We ran HSE06 on LiAg3O2 (space group Pn-3m) (remark: doubtful: it includes the strain energy of another functional's geometry) and found that its energy of mixing from Li2O and Ag2O in the Fm-3m structure is 127.7 meV/atom.